First-principles data

ordered Cd0.5Zn0.5S in P3m1, no. 156 by MACE-MPA-0 (machine-learned potential) → heat of formation -0.7 eV atom⁻¹